* the reaction HI* → H* + I* on Ru(0001) precovered with 2.5 acac per nm², 1.59 nm² cell, acac: acetylacetonate: harmonic transition-state theory on RPBE//rev-vdW-DF2 (remark: an adsorbed state may be short-lived; only a state on top of the layer, and a chemisorbed one may have been missed; the layer rearranges into a higher form than its reference, and a lower one may exist; a lower path, on which other bonds change too, may exist; the saddle is mainly another motion than the bond's breaking) log10 of the forward rate constant in s⁻¹ (200 °C) 4.4, log10 of the forward rate constant in s⁻¹ (300 °C) 5.9, log10 of the forward rate constant in s⁻¹ (400 °C) 6.9